DFT results

When the ligand transfer F* + TiBr4 → Br* + TiFBr3, which hands Br to a top Zr atom (originally bonded to 6 F) on ZrF4(100) in the β phase (simulation cell with a 1.54 nm² cross-section parallel to the surface) is calculated with ωB97M-V//r²SCAN+rVV10 (remark: not checked against measurements), the energy of the lowest-energy bound state located relative to the separated reactants is -0.96 eV and the reaction energy from the most strongly bound state found to the separated products is 1.02 eV.